Calculated properties

| Formula | Symmetry | Functional | Mass density [g/cm³] | Decomposition energy ΔE<sub>d</sub> (compound minus competing phases) [meV per atom] | E<sub>coh</sub> [eV atom⁻¹] | Density of states at the Fermi level [per eV per atom] |
|---|---|---|---|---|---|---|
| Ba<sub>2</sub>PdHO<sub>2</sub> | Immm | r2SCAN+rVV10 | 6.80 | 68 | 4.69 | 0.07 |